Calculated properties

* O vacancy with added H near the interface of amorphous HfO2 on monolayer WSe2, in the amorphous HfO2, 2.0 Å away from interface 1: HSE06+D3(BJ) (remark: one site in one model; shallow levels aren't counted; the passivant doesn't stay bonded at the defect; a nearby site is lower; a lower state of another sort isn't counted; includes a wider rearrangement of the stack) energetically favoured charge state with the Fermi level at the valence-band maximum of single-layer WSe2 3 e, energetically most favourable defect charge with the Fermi level at the CB edge of a single WSe2 layer 1 e